Simulation summary

1. Y_Zr–V_O pair at the 180° domain wall lying in the (010) plane of the polar o-phase (Pca2₁) of ZrO2, wall: locally Pbca with tetragonal pattern reversed and polar layers in register, charge: +1, defect positions: (0, 0, 0) and (0.25, -0.25, 0.25) in nonpolar parent cell, site: O (CN 3), wall area per complex: 54 Å², wall motion: O crosses cation plane: LDA on r2SCAN+rVV10 geometries (remark: not checked against measurements; the defect's form is only metastable; uncorrected for its images' field, which can attract the wall) ΔE‡ of the domain-wall step through the defect, easier direction 0.806 eV, energy barrier for the DW to step through the point defect, hard direction of motion 0.888 eV, overall DW propagation barrier across the defect site (easier direction) 0.871 eV, overall energy barrier for the domain wall to pass the defect, harder direction 0.888 eV
2. P substituting for N at the 180° domain wall on (11-20) in wurtzite AlN, armchair inversion domain wall, charge state q = 0, areal defect density 1/(107 Å²), flat-wall motion: PBEsol on r2SCAN+rVV10 geometries (remark: not checked against measurements) ΔE‡ of the domain-wall step through the defect, easier direction 1.662 eV, energy barrier for the DW to step through the point defect, hard direction of motion 1.662 eV, overall DW propagation barrier across the defect site (easier direction) 2.042 eV, overall energy barrier for the domain wall to pass the defect, harder direction 2.042 eV, clean-wall barrier for an equal wall area 1.873 eV
3. Al substituting for Hf at the 180° domain wall on (010) in ferroelectric orthorhombic (Pca2_1) HfO2, with the tetragonal pattern reversed and the polar layers in register, which is locally Pbca, at +1% biaxial strain across the polar axis, charge -1, defect at (0, 0, 0) of the non-polar parent's cell, one defect per 53 Å² of wall, wall moving with oxygen crossing the cation plane: LDA on r2SCAN+rVV10 geometries (remark: not checked against measurements; uncorrected for its images' field, which can attract the wall) ΔE‡ of the domain-wall step through the defect, easier direction 0.682 eV, energy barrier for the DW to step through the point defect, hard direction of motion 0.884 eV, overall DW propagation barrier across the defect site (easier direction) 1.082 eV, overall energy barrier for the domain wall to pass the defect, harder direction 1.084 eV
4. F in place of O at the 180° domain wall on (010) in polar orthorhombic (Pca21) HfO2, with the tetragonal pattern reversed and the polar layers in register, which is locally Pbca, charge +1, defect at (0.25, 0.75, 0.25) of the non-polar parent's cell, 3-fold O site, one defect per 53 Å² of wall, wall moving with oxygen crossing the cation plane: LDA on r2SCAN+rVV10 geometries (remark: not checked against measurements; uncorrected for its images' field, which can attract the wall) ΔE‡ of the domain-wall step through the defect, easier direction 0.878 eV, energy barrier for the DW to step through the point defect, hard direction of motion 0.938 eV, overall DW propagation barrier across the defect site (easier direction) 0.950 eV, overall energy barrier for the domain wall to pass the defect, harder direction 0.951 eV
5. La in place of Zn at the 180° domain wall on (21-30) in wurtzite ZnO, an IDB* with a kink every 2½ cells, whose step moves those kinks, charge +1, one defect per 89 Å² of wall: r2SCAN+rVV10 (remark: not checked against measurements; uncorrected for its images' field, which can attract the wall) ΔE‡ of the domain-wall step through the defect, easier direction 0.226 eV, energy barrier for the DW to step through the point defect, hard direction of motion 0.238 eV, overall DW propagation barrier across the defect site (easier direction) 0.600 eV, overall energy barrier for the domain wall to pass the defect, harder direction 0.629 eV
6. In-for-Li substitution at a (11-20)-plane 180° domain wall in the R3c phase of LiNbO3, Y-wall geometry, charge state +2, defect at (0.25, 0.25, 0.25) in the paraelectric parent's rhombohedral setting, one defect per 82 Å² of wall area: PBEsol on r2SCAN+rVV10 geometries (remark: not checked against measurements; uncorrected for its images' field, which can attract the wall) ΔE‡ of the domain-wall step through the defect, easier direction 0.349 eV, energy barrier for the DW to step through the point defect, hard direction of motion 0.358 eV, overall DW propagation barrier across the defect site (easier direction) 0.463 eV, overall energy barrier for the domain wall to pass the defect, harder direction 0.470 eV
7. La substituting for Zr at the 180° domain wall on (010) in ferroelectric orthorhombic (Pca2_1) ZrO2, tetragonal mode preserved across the wall, polar layers in registry, charge state -1, defect at (0, 0, 0) in the nonpolar parent cell, one defect per 54 Å² of wall, wall motion with O remaining inside its cation tetrahedron: HSE06 on r2SCAN+rVV10 geometries (remark: not checked against measurements; the wall slides freely from some places; uncorrected for its images' field, which can attract the wall) ΔE‡ of the domain-wall step through the defect, easier direction 0.112 eV, energy barrier for the DW to step through the point defect, hard direction of motion 0.132 eV, overall DW propagation barrier across the defect site (easier direction) 0.267 eV, overall energy barrier for the domain wall to pass the defect, harder direction 0.357 eV
8. Fe_Ti–V_O defect dipole at a (100) 180° ferroelectric domain wall in tetragonal PbTiO3, SrTiO3 epitaxial constraint on a and b, wall area per complex 65 Å², charge state +1, constituents at (0.5, 0.5, 0.5) and (0.5, 0, 0.5) in the nonpolar reference structure, wall forced to stay flat as it advances: r2SCAN on r2SCAN+rVV10 geometries (remark: not checked against measurements; uncorrected for its images' field, which can attract the wall) ΔE‡ of the domain-wall step through the defect, easier direction 0.232 eV, energy barrier for the DW to step through the point defect, hard direction of motion 0.233 eV, overall DW propagation barrier across the defect site (easier direction) 0.622 eV, overall energy barrier for the domain wall to pass the defect, harder direction 0.622 eV